According to r²SCAN with HSE06 band edges, Ni on Si(100) has an electron barrier height of 0.534 eV and a hole barrier height of 0.585 eV. As measured, Ni on Si has a Schottky barrier for electrons of 0.61 eV (single crystal, (111) face, n-type, I-V) and a Schottky barrier for holes of 0.51 eV (p-type, etched surface).
According to r²SCAN+rVV10 with HSE06 band edges, V<sub>6</sub>Si<sub>5</sub>(110) on a HfGeO<sub>4</sub>(103) substrate (remark: this method failed a lab check: a barrier's change between two metals on one substrate) has an electron barrier height of 2.42 eV and a hole barrier height of 3.82 eV.